Compound & Space group & System & Theory & Remark & Result \\
\hline
gaseous BCl(OPh) & - & name: chloro(phenoxo)boron & ωB97M-V//ωB97X-D3(BJ) & not checked against measurements & adiabatic ionization energy 6.39 eV \\
amorphous In-Ga mixed oxide with a molar In-to-Ga ratio of 1:2 & - & Ga atom (bonded to 4 O; 2.77 Å from the defect) at interstitial H (charge -1; as H on metal; nearest metals Ga at 1.5 Å, Ga at 2.1 Å, In at 2.8 Å, Ga at 2.8 Å and In at 2.9 Å) & HSE06 on r2SCAN geometries & such values missed their lab check; a learned potential made the glass; usually not the lowest form at this charge & quadrupole coupling C_Q of ⁷¹Ga -21.3 MHz \\
wurtzite AlN & P63mc & B on Al's site & r2SCAN with HSE06 band edges + a polaron self-interaction correction & may be too deep; the host's gap may be too narrow & transition level above valence band (+1/0) 0.14 eV; transition level below conduction band (+1/0) 5.46 eV \\
dissociation of SiClOCH(CH2N(CH3)2)(CH3)* into SiOCH(CH2N(CH3)2)(CH3)* and Cl* on Si-terminated NiSi2(111) & - & - & optB88-vdW//rev-vdW-DF2 & the same calculation in rev-vdW-DF2 missed its lab check & activation barrier from the adsorbed reactant 0.24 eV \\
gas-phase reaction Sb(SiMe3)3 + H2O → Sb(SiMe3)2(OH) + SiHMe3 & - & - & transition-state theory on CCSD(T)//PBE0-D3(BJ) & not checked against measurements; the barrier from the reactants' complex may be much higher & log10 of the rate per molecule in s⁻¹ under 100 Pa of the co-reactant (200 °C) -23.1; log10 of the rate per molecule in s⁻¹ under 100 Pa of the co-reactant (300 °C) -18.5; log10 of the rate per molecule in s⁻¹ under 100 Pa of the co-reactant (400 °C) -15.3 \\
otherwise clean GaAs(001)-β2(2×4) surface & - & reaction AsH3(g) + CH3* → AsH2* + CH4(g) (exchange with a surface group; the molecule's H atom bonds to the surface group's C atom, and the rest of the molecule stays on the surface) at a surface Ga atom at the trench's edge, As-H at a neighbouring site, 2.55 nm² periodic surface cell & transition-state theory on r2SCAN+rVV10 & not checked against measurements & log10 of the rate of crossing the barrier in s⁻¹ (from the gas at 1 Torr, per free site, 400 °C) -3.5; log10 of the rate of crossing the barrier in s⁻¹ (from the gas at 1 Torr, per free site, 550 °C) -2.4; log10 of the rate of crossing the barrier in s⁻¹ (from the gas at 1 Torr, per free site, 700 °C) -1.6; log10 of the rate constant of crossing the barrier in s⁻¹ (from the adsorbed state, 400 °C) 2.1; log10 of the rate constant of crossing the barrier in s⁻¹ (from the adsorbed state, 550 °C) 3.9; log10 of the rate constant of crossing the barrier in s⁻¹ (from the adsorbed state, 700 °C) 5.1 \\
amorphous indium gallium zinc oxide with an atomic ratio of In:Ga:Zn = 2:3:1 & - & O atom (bonded to 1 In and 2 Ga; to 1 In, 2 Ga and 1 Zn without the defect; 3.82 Å from the defect) at an O vacancy (charge +2; the missing O was bonded to 1 In and 2 Ga; nearest metals In at 2.2 Å, Ga at 2.2 Å, Ga at 2.3 Å, In at 3.4 Å and Zn at 3.4 Å) & r2SCAN & such values missed their lab check; a learned potential made the glass & quadrupole coupling C_Q of ¹⁷O 3.05 MHz; field-gradient asymmetry η 0.47 \\
amorphous HfO2 with 6.7 OH per nm² & - & methoxo(methyl)bis(methylcyclopentadienyl)hafnium adsorbed on a full inhibitor layer of bis(dimethylamino)dimethylsilane (bound by SiMe2(NMe2)2 + H* → SiC4H12N* + C2H7N; 1.7 per nm²), less one molecule per cell,, 1.19 nm² cell & transition-state theory on HSE06-D3(BJ)//r2SCAN+rVV10 & not checked against measurements; one patch of a glass that a learned potential made; with estimated vibrations & Arrhenius activation energy of molecular desorption (250 °C) 1.55 eV; log10 of the rate constant of molecular desorption in s⁻¹ (150 °C) 0.2; log10 of the rate constant of molecular desorption in s⁻¹ (250 °C) 3.8; log10 of the rate constant of molecular desorption in s⁻¹ (350 °C) 6.2 \\
gas-phase ion-pair formation e⁻ + SiMe(OMe)2 → Si(OMe)2⁺ + CH3⁻ + e⁻ & - & - & B2GP-PLYP-D3(BJ)//ωB97X-D3(BJ) & not checked against measurements & thermochemical threshold energy at 0 K 10.13 eV \\
reaction cyclo[C(C)CCHC(CC)CHCH]* → CCHC(CC)CHCHCC* on Ru(0001) precovered with 9.8 O per nm² & - & periodic surface cell of 1.02 square nanometres & r2SCAN+rVV10//rev-vdW-DF2 & the same calculation in rev-vdW-DF2 missed its lab check on clean surfaces' barriers; the layer rearranges into a higher form than its reference, and a lower one may exist & activation barrier from the adsorbed reactant 1.28 eV \\
clean Mo(110) vs. amorphous SiO2 with 4.1 OH/nm² & - & initial uptake of bis(ethylbenzene)molybdenum after the inhibitor bis(dimethylamino)dimethylsilane (100 Pa; a layer with a one-molecule gap in each cell wherever it stays), 10 Pa precursor partial pressure & transition-state theory on optB88-vdW//r2SCAN+rVV10 (no better than guessing on published processes) & r2SCAN+rVV10 missed its lab check on sticking probabilities; first steps on ideal surfaces, not a film's selectivity; one patch of a glass that a learned potential made; the slab has a lower form; this approach missed its lab check on selectivity; uptake on Mo(110) may be too high; uptake on SiO2 is rough & log10 of the uptake rate on Mo(110) over that on SiO2 (150 °C) 21.1; log10 of the uptake rate on Mo(110) over that on SiO2 (250 °C) 18.2; log10 of the uptake rate on Mo(110) over that on SiO2 (350 °C) 16.6 \\
α-cristobalite SiO2(101) surface with 4.9 single silanol groups per nm² & - & C atom (in a molecule with no bond to the surface; bonded to H, N and C; one of 2 alike) of intact adsorbed pyrrole, adsorption density 0.61 nm⁻² & HSE06 ΔSCF on r2SCAN+rVV10 geometries & not checked against measurements & core-level C 1s binding-energy shift (relative to C bonded to H, N and C in gaseous pyrrole) -0.13 eV \\
C2H4 adsorbed on the Pt (111) facet & - & - & RPBE//rev-vdW-DF2 & the same calculation in rev-vdW-DF2 missed its lab check & adsorption energy (negative if bound) -0.72 eV; formation energy (against CH4(g) and H2(g)) 1.71 eV \\
formation of CH3CH2CH2CH2* and an adsorbed hydrogen atom from CH3CH2CH2CH3* on silicon-terminated C49-type TiSi2(021) (Miller indices for a < c < b) & - & - & rev-vdW-DF2 & - & C-H distance in the transition state (breaking bond) 2.16 Å; magnitude of the transition state's imaginary frequency (rigid slab) 84 cm-1; net Bader charge on the adsorbate in the transition state -0.94 e; zero-point correction to the forward barrier -0.13 eV \\
HfNi3 & R-3m & r2SCAN lattice parameters and atomic positions & r2SCAN & - & product ρλ of resistivity and mean free path (constant mean free path, along a) 58.3 ×10⁻¹⁶ Ω m²; product ρλ of resistivity and mean free path (constant mean free path, along c) 25.2 ×10⁻¹⁶ Ω m²; product ρλ of resistivity and mean free path (constant mean free path, from the conductivity's mean over directions) 40.5 ×10⁻¹⁶ Ω m² \\
beta-silicon nitride & - & Ta_i defect, charge +1, spin 1, about S6 symmetry, nucleus: Si with 4 N at 1.71 to 1.77 Å, 2.82 Å from the atom with the most spin, mean of 6 alike & DD-PBE0 on HSE06 geometries & the isotropic part lacks core polarization & isotropic ²⁹Si hyperfine coupling a 0.71 MHz; axial ²⁹Si hyperfine coupling b (A∥ = a + 2b) -0.48 MHz \\